Simulation summary

Task: estimate the r2SCAN + Landauer transport result for interstitial carbon at an asymmetric grain boundary in bcc molybdenum (Σ23, 40.5°, (5 -14 3)∥(-5 -13 6)) (site ranked 1 of 82 from the most stable by a learned potential, 0.66 solute atoms per nm²) (remark: this method missed its lab check on pure metals' clean boundaries).
Answer: solute-induced increase in specific grain boundary resistance 0.023 fΩ m², area-specific resistance 0.951 fΩ m², average electron reflection coefficient, incident from the (5 -14 3) grain 54.0 %, average electron reflection coefficient, incident from the (-5 -13 6) grain 53.3 % and Landauer–Büttiker conductance per unit area 0.5645 ×10¹⁵ S/m²